{"compound": "InGaZnO4 in the amorphous state", "system": "In atom (bonded to 6 O; to 5 O without the defect; 3.92 Å from the defect) at an O vacancy (charge +2; the missing O was bonded to 1 In and 3 Zn; nearest metals Zn at 2.0 Å, In at 2.2 Å, Zn at 2.4 Å, Zn at 2.7 Å and Zn at 3.3 Å)", "method": "LAK on r²SCAN geometries", "remark": "such values missed their lab check, which had only other elements; a learned potential made the glass; includes a lasting rearrangement of the glass", "quadrupole coupling C_Q of ¹¹⁵In [MHz]": 217}
{"compound": "TiSi2(001) (Strukturbericht C54, clean surface)", "system": "surface Ti atom (bonded to 7 Si, and to F of the adsorbate; 0.1 Å above the adsorbate-free surface's top heavy atom; one of 3 alike) beside reacted WF6 (split into F4W (on Si and Ti), F (on Si and Ti) and F (on Ti)), coverage = 0.64/nm2", "method": "r²SCAN ΔSCF on r²SCAN+rVV10 geometries", "remark": "its lab check passed, but had no case like this; the thin slab distorts; the surface is metastable, as it has a lower form; other products may be lower", "core-level Ti 2p3/2 binding-energy shift (relative to the substrate's own line) [eV]": 0.97, "initial-state part of the Ti 2p3/2 shift (relative to the substrate's own line) [eV]": 1.15, "final-state (screening) part of the Ti 2p3/2 shift (relative to the substrate's own line) [eV]": -0.18}
{"compound": "free pair of neutral sodium and lanthanum atoms", "system": "lowest state found, referenced to the free atoms", "method": "scalar-relativistic CCSD(T)", "remark": "not checked against measurements", "interaction energy (1.8 Å apart) [eV]": 7.254, "interaction energy (2 Å apart) [eV]": 3.657}
{"compound": "InMe3 adsorbed on Si(111), with one H on each top Si atom", "system": "coverage 0.87 per nm², intact", "method": "r²SCAN+rVV10", "shortest bond from adsorbate In to surface H [Å]": 2.31}
{"compound": "cation-codoped polar orthorhombic HfO2 containing Al (6.25% of cation sites) and Ta (6.25% of cation sites)", "system": "fully relaxed, one Hf28Al2Ta2O64 SQS, uniform switching through the tetragonal P4_2/nmc structure", "method": "DFT-PBEsol", "remark": "not checked against measurements; the tetragonal structure is distorted", "switching barrier [meV per formula unit]": 54.4, "energy of the reversed state relative to the start, with the dopants left in place [meV per formula unit]": 2.6, "spontaneous polarization (half the charge switched along c) [μC/cm²]": 49.9}
{"compound": "amorphous multicomponent oxide with In, Ga and Zn cations in a mole ratio of 1:4:1", "system": "Ga atom (neighbours O at 1.86, 1.86, 1.86 and 2.02 Å; nearest metal Zn at 2.75 Å; 1.96 Å from the defect) at an O vacancy (charge +1; the missing O was bonded to 3 Ga and 1 Zn; nearest metals Ga at 1.7 Å, Ga at 2.0 Å, Ga at 2.4 Å, Zn at 2.6 Å and Ga at 3.6 Å)", "method": "HSE06 on r²SCAN geometries", "remark": "not checked against measurements; a learned potential made the glass; this method's Ga and In couplings were 30 to 70% too small in two measured radicals; the isotropic part lacks core polarization; this form is never the stable one in HSE06", "isotropic ⁶⁹Ga hyperfine coupling [MHz]": 290, "principal ⁶⁹Ga hyperfine value (smallest in size) [MHz]": 267, "principal ⁶⁹Ga hyperfine value (middle in size) [MHz]": 270, "principal ⁶⁹Ga hyperfine value (largest in size) [MHz]": 333}
{"compound": "otherwise clean InP(001) with the (2×4) mixed-dimer reconstruction", "system": "reaction C2H5* → H* + C2H4(g) (β-hydride elimination; the group's β H atom goes to a surface P atom that is bonded to its site) at the two atoms of one dimer (In-C2H5 and bare P), lateral cell area of 2.77 nm²", "method": "r²SCAN+rVV10", "H-P distance at the transition state (a bond that the reaction forms) [Å]": 1.54, "C-H distance at the transition state (a bond that the reaction breaks) [Å]": 1.63, "In-C distance at the transition state (a bond that the reaction breaks, shorter of two) [Å]": 2.32, "In-C distance at the transition state (a bond that the reaction breaks, longer of two) [Å]": 3.13, "lower bound on the transition state's imaginary frequency [cm-1]": 750}
{"compound": "atomic Co adsorbed on Co/Si-terminated CoSi(100) precovered with 13.7 Si per nm²", "system": "lateral cell area: 1.17 nm²", "method": "r²SCAN+rVV10//rev-vdW-DF2", "remark": "the same calculation in rev-vdW-DF2 missed its lab check on clean surfaces; the slab's lower magnetic state isn't used", "formation energy (against Co(s)) [eV]": -0.11}
{"compound": "amorphous Si3N4 with surface densities of 4.3 NH2 and 4.3 NH per nm²", "system": "reaction [C6H5S]* + Ru(tmm)(CO)3 → [C6H5S]Ru(tmm)(CO)2* + CO (Ru(tmm)(CO)3 = tricarbonyl(trimethylenemethane)ruthenium) at a full inhibitor layer of benzenethiol (bound by PhSH + NH2* → C6H5S* + NH3; 3.4 per nm²), slab cell with a surface area of 1.16 nm²", "method": "r²SCAN+rVV10", "remark": "an unconfirmed saddle; one patch of a glass that a learned potential made; the slab has a lower form", "reacting Ru-S distance at the transition state [Å]": 3.03, "reacting Ru-C distance at the transition state [Å]": 2.75}
{"compound": "SiCl2 adsorbed on the Rh(111) surface precovered with 7.9 × 10^14 CO/cm²", "system": "lateral cell area: 1.01 nm²", "method": "optB88-vdW//rev-vdW-DF2", "remark": "the same calculation in rev-vdW-DF2 missed its lab check on clean surfaces", "adsorption energy (negative if bound) [eV]": -2.90, "change in adsorption energy from the clean surface (positive if weaker) [eV]": 0.44}
{"compound": "low-cristobalite SiO2(101) (single-silanol coverage: 4.9 nm⁻²)", "system": "band of the symmetric C-H stretch of CH3 bonded to N (4 modes per cell) at the reacting site after the step O-H* + HfCp(NMe2)3 → O-Hf(C5H5)(NMe2)2* + HNMe2, A_cell = 1.6 nm²", "method": "rev-vdW-DF2", "remark": "such values missed their lab check in r2SCAN+rVV10; the product may have lower forms", "harmonic wavenumber (intensity-weighted mean) [cm-1]": 2871}
{"compound": "free pair of neutral silver and lutetium atoms", "system": "lowest state found, referenced to the free atoms", "method": "scalar-relativistic LDA", "remark": "not checked against measurements", "interaction energy (0.9 Å apart) [eV]": 376.8, "interaction energy (1 Å apart) [eV]": 228.4, "interaction energy (1.1 Å apart) [eV]": 141.8, "interaction energy (1.2 Å apart) [eV]": 89.46, "interaction energy (1.3 Å apart) [eV]": 56.80, "interaction energy (1.4 Å apart) [eV]": 35.82}
{"compound": "cubic Al", "space_group": "Fm-3m", "system": "yttrium on an aluminum site at a coherent twin boundary (CTB) on (111), bulk site taken as the zero of energy", "method": "PBEsol on rescaled r²SCAN geometries (VASP)", "remark": "not checked against measurements; the reference site may not be converged", "site energy (0.0 Å from the fault's middle, in hexagonal stacking) [eV]": -0.065, "site energy (2.3 Å from the fault's middle, in cubic stacking) [eV]": -0.095}
{"compound": "hydrogen–oxygen-vacancy complex in the vicinity of the Si(001)–Si4O5N2 interface", "system": "distance from interface 1 into the amorphous Si4O5N2: 0.3 Å", "method": "DFT-HSE06", "remark": "one site in one model; its depth differs with its charge; not checked against measurements", "binding energy (positive if bound) relative to interstitial H 4.3 Å into the amorphous Si4O5N2 (Fermi level at the CBM of Si) [eV]": 0.52}
{"compound": "a 3-layer stack of MoS2 in AbA CaC AbA stacking", "system": "sites lettered from the bottom, anions in capitals, doped by two symmetric gates, carriers at 300 K, atoms held fixed, steps are vacuum above minus below, each extrapolated to the plane midway between the outermost atoms", "method": "rev-vdW-DF2", "remark": "the same calculation in r2SCAN+rVV10 missed its lab check", "electrostatic potential step with 3×10¹³ holes per cm² [mV]": 0.0, "electrostatic potential step with 1×10¹³ holes per cm² [mV]": 0.0, "electrostatic potential step with 0.3×10¹³ holes per cm² [mV]": 0.0, "electrostatic potential step with no carriers [mV]": 0.0, "electrostatic potential step with 0.3×10¹³ electrons per cm² [mV]": 0.0, "electrostatic potential step with 1×10¹³ electrons per cm² [mV]": 0.0}
{"compound": "cubic Ni1 Si2", "space_group": "Fm-3m", "system": "substrate-free layer, 0.72 nm thick, parallel to the (100) plane, atomic layers: 5, termination: Si on both faces", "method": "PBEsol on rescaled r²SCAN geometries", "remark": "not checked against measurements", "excess energy over the bulk crystal (0 K, surplus atoms referred to diamond Si) [eV/atom]": 0.347, "excess energy per nominal surface area (0 K, surplus atoms referred to diamond Si) [J/m²]": 1.53}